First-principles data

[LAK on r2SCAN geometries] reduced-density amorphous InGaZnO4 (ρ = 5.24 g cm⁻³), Zn atom (bonded to 4 O at 1.92 to 2.09 Å), pristine, quenched model 1 (remark: such values missed their lab check; a learned potential made the glass): C_Q (e²qQ/h) of ⁶⁷Zn = 31.1 MHz